Simulation summary

Compound; Space group; System; Functional; Remark; Result
rocksalt HfN (001); -; d_slab = 6.8 Å; PBE; -; electronic DOS in a window of about ±0.2 eV centered on the Fermi energy 0.320 states/eV per atom
tetragonal N3Ta2Ti; I4/mmm; neutral N-site vacancy (V(N)) (next to 5 Ta and 1 Ti), supercell size: 30 atoms, reference: pure elements; PBEsol; -; formation energy 1.22 eV
rutile IrO2; -; Ir-site Ta (Ta(Ir)), 1-in-8 replacement; BLYP; doubtful: it includes the strain energy of another functional's geometry; substitutional energy -6.28 eV
In; -; thin (111)-oriented layer, t ≈ 9 Å, outermost In atoms replaced with Sb; PBEsol; doubtful; work function Φ 4.06 eV
monoclinic Hf2In2O7 (010); C2/m; d_slab = 4.5 Å; HSE06@PBE; -; ionization potential 7.80 eV
trigonal As2Ga2InP; P3m1; Ga-site Si (Si(Ga)) (next to 1 As and 3 P), 12.5% Si doping; PBE; -; "length of lattice vector a 4.119 Å; unit-cell parameter c 10.08 Å; average distance from the dopant site to its 4 nearest neighbors 2.392 Å; volume change per atom 0.127 %"
CsCl-type BrRb (110); Pm-3m; d_slab = 11.5 Å; HSE06; -; ionization potential 5.97 eV
rhombohedral Bi; R-3m; (11-20) surface, 13.6 Å film; optB86b-vdW; -; electronic DOS in a window of about ±0.2 eV centered on the Fermi energy 0.302 states/eV per atom